Calculated properties

According to DFT (PBEsol), Li2ScTa in Pmm2 (+0.75% uniaxial strain along [100]) has a Fermi velocity averaged over the Fermi surface of 3.224 10⁵ m/s, a strain energy of 0.191 meV/atom and a uniaxial stress (tension positive) of 0.595 GPa.
At the r2SCAN meta-GGA level, Ag in Fm-3m shows a Fermi velocity averaged over the Fermi surface of 14.66 10⁵ m/s, a shear modulus (VRH average) of 30.43 GPa, a Hill Young's modulus EH of 83.28 GPa, an elastic constant C11 of 126.7 GPa, an elastic constant C12 of 94.47 GPa and an elastic constant C44 of 46.49 GPa. As measured, it has a shear modulus of 28 GPa (single crystal), a Young's modulus of 75.8 GPa (298 K), a C11 of 120 GPa (fcc, single crystal, 298 K), a C12 of 90 GPa (fcc, single crystal) and a C44 of 45.4 GPa (fcc, single crystal, 298 K, adiabatic).
According to DFT (PBE), Ni2NF in P-4m2, tetragonal has a Fermi velocity averaged over the Fermi surface of 1.678 10⁵ m/s.
According to DFT (PBE), ordered MnS0.5Se0.5 in P-6m2, hexagonal has a Fermi velocity averaged over the Fermi surface of 2.931 10⁵ m/s and a largest atomic spin magnetic moment of 3.557 Bohr magnetons.